First-principles data

Crystal  System  Method  Remark  Leading-edge position of the O K-edge XAS at σ_abs = 0.25 Mb [eV]  Centre of gravity of the oxygen K-edge X-ray absorption spectrum over 528–548 eV [eV]  Photon energy of the 1st of 2 absorption maxima at the oxygen K edge [eV]  Position of the 2nd of 2 oxygen K-edge absorption peaks [eV]
amorphous In-Ga oxide (In:Ga = 1:1)  O atom (neighbours Ga at 1.89 Å (which has 4 O), Ga at 1.89 Å (4 O), Ga at 1.98 Å (5 O)), defect-free, quenched sample 7, 1 eV broadening, energy scale calibrated to ZnO's measured peak  LAK with a full core hole on r2SCAN geometries  such values missed their lab check; a learned potential made the glass  532.50  538.48  535.3  540.1